trigonal YTlGeBr$_{6}$ (P312)
functional: PET-OMat-S (machine-learned potential)
formation energy from the elements: -1.4 eV per atom

orthorhombic Sc$_{2}$Hf$_{2}$BiAs (Imma)
functional: r²SCAN
formation energy from the elements: -0.7 eV per atom

BaPtGa (P213)
functional: GGA-PBEsol
formation energy from the elements: -0.8 eV per atom

orthorhombic cesium selenide (Cs$_{2}$Se) (Fdd2)
functional: r²SCAN
formation energy from the elements: -1.2 eV per atom

tetragonal RhIn$_{4}$ (P4/mmm)
functional: r²SCAN
formation energy from the elements: -0.3 eV per atom

Hf2TiGe2 (P4/mbm)
functional: GGA-PBEsol
formation energy from the elements: -0.8 eV per atom

orthorhombic Fe$_{4}$Co$_{4}$PtNi (Amm2)
functional: BLYP
remark: doubtful: it includes the strain energy of another functional's geometry
formation energy from the elements: 0.0 eV per atom

TaMo4Se10 (P1)
functional: HSE06+D3(BJ)
remark: doubtful: it includes the strain energy of another functional's geometry
formation energy from the elements: -0.8 eV per atom